First-principles data

With PBEsol, we obtain for a (001)-oriented RbAuSeS₂ surface in C2/c (d_slab = 13.7 Å) a specific surface energy of 0.12 J/m^2.

Calculations on Mg₂Pd₆B in Fm3̄m with sX-LDA yield a computed band gap of 0.00 eV.

Calculations on a (110)-cut slab of TiMoC (around 8 angstroms thick, outermost titanium swapped out for hafnium) with PBEsol yield a computed band gap of 0.00 eV.

Calculations on a freestanding sheet of ordered Sb₂S₀.₅Te₂.₅ with PBEsol yield an ionisation energy of 4.85 eV.

With AM05, we obtain for a neutral tin-site vacancy (V_Sn) in SnGe₅Se₅Te in P3m1 (supercell size: 48 atoms, reference: pure elements) (remark: doubtful: it includes the strain energy of another functional's geometry) a formation energy E_f of 0.52 eV.

With PET-OMat-S (machine-learned potential), we obtain for IrPtCo₆Ni₂ in Pm a polycrystalline transverse sound velocity of 2.974 km/s and a θD^el of 431.2 K.

With rVV10, we obtain for a neutral selenium-site vacancy (V_Se) (site 4 of 4) in ordered Hf₀.₇₅Zr₀.₂₅S₀.₅Se₁.₅ in P1 (supercell size: 36 atoms, reference: pure elements) (remark: doubtful: it relaxed to a cell whose proportions differ from the given one's by over 8%) a formation energy E_f of 2.95 eV.

With PBEsol, we obtain for a (112̄0)-oriented ordered BaZnSi₀.₅Sn₀.₅ surface in P6̄m2 (d_slab = 4.5 Å) a CBM depth below vacuum of 2.64 eV.

Calculations on a (010)-oriented LaPdCuSn₂ surface in P2₁/m (d_slab = 13.4 Å) with r2SCAN+SOC (remark: doubtful: it includes the strain energy of another functional's geometry) yield a specific surface energy of 1.05 J/m^2.

With r2SCAN, we obtain for a (100)-oriented Ta₄Ga₂N surface in Pbam (d_slab = 7.2 Å) a specific surface energy of 2.57 J/m^2.

With OFR2, we obtain for NbCoTe₂ in Cmce (remark: doubtful: it includes the strain energy of another functional's geometry) a formation enthalpy of -0.40 eV per atom.

Calculations on the (100) surface of VNi5 in Cmmm (5.2 Å film) with HSE06 yield a computed band gap of 0.00 eV.

Calculations on SnSi₅ in Cmc2₁ with OFR2 yield an average DOS within approximately ±0.4 eV of the Fermi level of 0.059 states/eV per atom.

Calculations on the (010) surface of Pb2HgS2I2 in C2/m (6.6 Å film) with PBEsol yield a specific surface energy of 0.30 J/m^2.

Calculations on the neutral oxygen self-interstitial (Oᵢ) in MgSn₂O₃ in Pmmn (supercell size: 24 atoms, reference: pure elements) with rVV10 yield a formation energy E_f of -2.34 eV.

Calculations on a neutral iridium-site vacancy (V_Ir) in IrPTe in P2₁3 (supercell size: 24 atoms, reference: pure elements) with AM05 (remark: doubtful: it includes the strain energy of another functional's geometry) yield a formation energy E_f of 3.93 eV.